Q: What does PBEsol give for orthorhombic MgZr2O5 in Cmcm?
A: The θD from the mean sound velocity is 515.8 K.

Q: What does EAM (force field) give for monoclinic Co2FeCu7 in Pm?
A: The θD from the mean sound velocity is 350.3 K.

Q: What does PBEsol give for hexagonal BaPdP in P-6m2?
A: The θD from the mean sound velocity is 254.4 K.

Q: What does PBEsol+D3(BJ) give for hexagonal NaCdP in P63/mmc (remark: doubtful: it relaxed to a cell whose proportions differ from the given one's by over 8%)?
A: The θD from the mean sound velocity is 285.1 K.

Task: estimate the PBEsol result for monoclinic MnGaP2O8 in C2.
Answer: θD from the mean sound velocity 380.1 K

Task: estimate the PBEsol result for monoclinic Na2CoSnO4 in P2/m.
Answer: θD from the mean sound velocity 494.4 K

Task: estimate the r2SCAN result for Ga3AlP2N2 in Cmm2.
Answer: θD from the mean sound velocity 541.7 K

Q: What does vdW-DF-cx give for trigonal MgZn3Se2Te2 in P3m1?
A: The θD from the mean sound velocity is 203.8 K.